Calculated properties

| Formula | Space group | Theory | Remark | E_f [eV/atom] |
|---|---|---|---|---|
| ordered AlPSe2.5S0.5 | No. 8 | r2SCAN+D3(BJ) | - | -0.44 |
| PdPtH6 | No. 148 | SG4 | - | 0.10 |
| Ag2Te2Se | C2/m | r2SCAN | - | -0.01 |
| ordered Mg0.5Cd0.25Zn0.25Se | No. 25 | PET-MAD-S 1.6 (machine-learned potential) | - | -1.14 |
| LaYGaSi | No. 38 | SCAN | - | -0.78 |
| magnesium gallium selenide (MgGa2Se4) | No. 121 | MS2 | doubtful: it includes the strain energy of another functional's geometry | -0.82 |
| magnesium boronitride (Mg3BN3) | No. 123 | PBEsol | - | -0.87 |
| InGaAl2P2Sb2 | Pm | HSE06 | - | -0.36 |